crystal, space group, case, theory, result
InAl₄P₃As₂, "R3m, #160", external pressure of 3 GPa, r2SCAN, lowest Γ-point phonon frequency excluding acoustic modes (imaginary reported as negative) 48.41 cm-1; average electronic part of the relative permittivity 7.988; static refractive index n(0) averaged over directions 2.826; birefringence n∥ − n⊥ relative to the optic axis 0.023
IrAl5, Pmmm, +1.6% biaxial strain in the (010) plane, PBEsol, lowest Γ-point phonon frequency excluding acoustic modes (imaginary reported as negative) 110.1 cm-1
RbTlSn₂Cl₆ (rubidium thallium tin chloride), "R3, #146", -, PET-OMAD-S (machine-learned potential), lowest Γ-point phonon frequency excluding acoustic modes (imaginary reported as negative) 37.83 cm-1
Sr₂Fe₂OS₂Cl₂, "I4/mmm, #139", "under uniaxial strain of +2% in the [001] direction, other dimensions fixed", r2SCAN, lowest Γ-point phonon frequency excluding acoustic modes (imaginary reported as negative) 57.32 cm-1
Pb₃CGe₂, "I4̄m2, #119", -, PBEsol, lowest Γ-point phonon frequency excluding acoustic modes (imaginary reported as negative) 23.97 cm-1
CaCsSCl, R3m, -, r2SCAN+rVV10, lowest Γ-point phonon frequency excluding acoustic modes (imaginary reported as negative) 75.29 cm-1
intermetallic TaMoRu₃Rh₃, "P6̄m2, #187", -, PBEsol, "lowest Γ-point phonon frequency excluding acoustic modes (imaginary reported as negative) 111.6 cm-1; ρab (phonon-limited, 300 K) 19.90 uOhm cm; e-ph resistivity at 300 K (I ∥ c) 22.98 uOhm cm; electron-phonon interaction constant lambda 0.433; electron MFP at 300 K 6.056 nm"
ScGa₂AlN₄ (scandium gallium aluminum nitride), "Cmmm, #65", +2% (010) biaxial strain, PBEsol, lowest Γ-point phonon frequency excluding acoustic modes (imaginary reported as negative) 124.2 cm-1
ScSbS₃, "R3c, #161", -, r2SCAN, lowest Γ-point phonon frequency excluding acoustic modes (imaginary reported as negative) 64.90 cm-1; average electronic part of the relative permittivity 8.363; static refractive index n(0) averaged over directions 2.892
LiYRhSb, F-43m, -, optB88-vdW, lowest Γ-point phonon frequency excluding acoustic modes (imaginary reported as negative) 125.9 cm-1
BSi₂As, "I4̄2d, #122", external pressure of 3 GPa, PBEsol, lowest Γ-point phonon frequency excluding acoustic modes (imaginary reported as negative) 141.6 cm-1
CdSc₂ZrO (cadmium scandium zirconium oxide), "P4/mmm, #123", with the lattice vectors of MgSc₂ZrO, MACE-MPA-0 (machine-learned potential), lowest Γ-point phonon frequency excluding acoustic modes (imaginary reported as negative) 103.4 cm-1
PtS, P42/mmc, -1.5% uniaxial strain along [100], GFN1-xTB (tight binding), lowest Γ-point phonon frequency excluding acoustic modes (imaginary reported as negative) 75.43 cm-1
B2 TiCo, -, +2% (110) biaxial strain, PBEsol, lowest Γ-point phonon frequency excluding acoustic modes (imaginary reported as negative) 217.4 cm-1
Sr₂HfSe₄ (strontium hafnium selenide), "Pbam, #55", -, PBEsol, lowest Γ-point phonon frequency excluding acoustic modes (imaginary reported as negative) 13.63 cm-1
InGaAl₃As₅ (indium gallium aluminum arsenide), "Imm2, #44", with the lattice vectors of InGaAl₃P₅, r2SCAN, lowest Γ-point phonon frequency excluding acoustic modes (imaginary reported as negative) 45.01 cm-1; average electronic part of the relative permittivity 8.869; static refractive index n(0) averaged over directions 2.978
LiScSn2O6, R3, -1.2% uniaxial strain along [0001], PBEsol, lowest Γ-point phonon frequency excluding acoustic modes (imaginary reported as negative) 171.0 cm-1
HfZr3Se6Te2, P3m1, +0.75% biaxial strain in the (0001) plane, rVV10, lowest Γ-point phonon frequency excluding acoustic modes (imaginary reported as negative) 15.86 cm-1
K5AuAs2, R-3m, -, MACE-MPA-0+D3(BJ) (machine-learned potential), lowest Γ-point phonon frequency excluding acoustic modes (imaginary reported as negative) 47.32 cm-1
intermetallic Zn₂GaAl, "C2/m, #12", external pressure of 8 GPa, MACE-MPA-0 (machine-learned potential), lowest Γ-point phonon frequency excluding acoustic modes (imaginary reported as negative) 57.63 cm-1
Mg₅S₄Te, "R3m, #160", -, r2SCAN, lowest Γ-point phonon frequency excluding acoustic modes (imaginary reported as negative) 36.78 cm-1
LiAlSe₂ (lithium aluminum selenide), "P4̄m2, #115", -, rVV10, lowest Γ-point phonon frequency excluding acoustic modes (imaginary reported as negative) 119.8 cm-1
Hf₄SbC₂As, "P6̄m2, #187", -, PBEsol, "lowest Γ-point phonon frequency excluding acoustic modes (imaginary reported as negative) 67.43 cm-1; ρab (phonon-limited, 300 K) 26.25 uOhm cm; e-ph resistivity at 300 K (I ∥ c) 107.2 uOhm cm; electron-phonon interaction constant lambda 0.549; electron MFP at 300 K 4.606 nm"
ThOHBr, "R3̄m, #166", -, r2SCAN+D3(BJ), lowest Γ-point phonon frequency excluding acoustic modes (imaginary reported as negative) 57.14 cm-1
ZnIn3PTe4, P1, -, PBEsol, lowest Γ-point phonon frequency excluding acoustic modes (imaginary reported as negative) 54.76 cm-1
IrB₂ (iridium diboride), "Pmmn, #59", -, PET-MAD-S 1.6 (machine-learned potential), lowest Γ-point phonon frequency excluding acoustic modes (imaginary reported as negative) 98.07 cm-1
Pt₂SSe₃, "Cm, #8", external pressure of 2 GPa, r2SCAN+D3(BJ), lowest Γ-point phonon frequency excluding acoustic modes (imaginary reported as negative) 95.58 cm-1
intermetallic BaCaAgBi, "F4̄3m, #216", -, MACE-MPA-0 (machine-learned potential), lowest Γ-point phonon frequency excluding acoustic modes (imaginary reported as negative) 61.01 cm-1
NiCuIn4, P4/mmm, at 3 GPa, HSE06, lowest Γ-point phonon frequency excluding acoustic modes (imaginary reported as negative) 77.77 cm-1
Na₂LiSb (sodium lithium antimonide), "F4̄3m, #216", -, MACE-MPA-0+D3(BJ) (machine-learned potential), lowest Γ-point phonon frequency excluding acoustic modes (imaginary reported as negative) 122.6 cm-1
Cd4HgS5, R3m, -, PET-OMat-S (machine-learned potential), lowest Γ-point phonon frequency excluding acoustic modes (imaginary reported as negative) 24.27 cm-1; mean κ_lat (T = 300 K) 3.349 W m-1 K-1; lattice thermal conductivity perpendicular to the c axis at 300 K 4.067 W m-1 K-1; c-axis component of the lattice thermal conductivity tensor at 300 K 1.914 W m-1 K-1; directionally averaged lattice thermal conductivity at 300 K without isotope scattering 3.445 W m-1 K-1
3R-niobium disulfide, -, -1% (0001) biaxial strain, HSE06+D3(BJ), lowest Γ-point phonon frequency excluding acoustic modes (imaginary reported as negative) 241.3 cm-1